Computed values

- one Sr atom on free-standing monolayer 1H-TaS2 with one Ta vacancy, where it lands from below: rev-vdW-DF2 electrons lost by Sr according to Bader charge analysis 1.50 e, m_Hirshfeld(Sr) 0.00 Bohr magnetons, net spin moment 0.0 Bohr magnetons, nearest-neighbor Sr–S distance 2.72 Å